Within r²SCAN, Rh substituting for Ir in B2 IrAl (Pm-3m) (1 in 16) is found to have a ΔE_sub of -0.29 eV. Within r²SCAN, Ru2Al3 (I4/mmm) is found to have an average DOS within approximately ±0.4 eV of the Fermi level of 0.295 states/eV per atom. The (11-20) surface plane of CaMgCu2P2 (calcium magnesium copper phosphide) (P-3m1) (film thickness 3.9 Å) was studied in r²SCAN, where its surface energy per unit area equals 1.03 J/m². K2Li2HfSe4 (potassium lithium hafnium selenide) (C2/m) was studied in GGA-PBEsol, where its Debye temperature Θ_D from the average sound velocity equals 247.2 K. Within LDA, wolframite-type ferrous molybdate is found to have an average DOS within approximately ±0.4 eV of the Fermi level of 0.511 states/eV per atom, a near-E_F spin polarization of -98.29 % and a maximum site-projected spin moment of 3.744 μ_B. Within GGA-PBEsol, Cu substituting for Au in La2AuGe (P4/mmm) (1 in 8) is found to have a ΔE_sub of 1.35 eV. Mo_Ta in Mg2TaN3 (magnesium tantalum nitride) (C2/m) (substitution level 1/6) was studied in LDA (remark: doubtful: it includes the strain energy of another functional's geometry), where its ΔE_sub equals 3.04 eV. Within HSEsol, the (100) surface of NaLiSeO4 (I-4) (5.3 Å film) is found to have a calculated band gap of 6.19 eV. Y6Bi5Te (yttrium bismuth telluride) (C2/m) was studied in r²SCAN, where its lattice constant a equals 7.711 Å, its b-axis length equals 13.37 Å, its cell parameter along the c axis equals 7.714 Å, its crystallographic density D_x equals 7.556 g/cc, its mean NN distance equals 3.135 Å and its cell angle beta (conventional cell) equals 109.4 °. In_Al (site 3 of 3) in Ru-Al compound RuAl6 (Cmcm) (substitution level 1/24) was studied in r²SCAN, where its ΔE_sub equals 0.80 eV. Within SevenNet-l3i5+D3(BJ) (machine-learned potential), In8Te2Se3S3 (Cm) is found to have a lowest zone-center optical phonon frequency (negative if imaginary) of 27.51 cm^-1. Al_W in Ba3W2O9 (barium tungsten oxide) (R-3c) (substitution level 1/4) was studied in r²SCANh, where its calculated maximum bandgap in the neighbourhood of the Fermi energy equals 2.402 eV, its calculated gap between the highest occupied and lowest unoccupied levels equals 2.166 eV, its net μ_spin per cell equals 3 μ_B and its maximum site-projected spin moment equals 0.707 μ_B.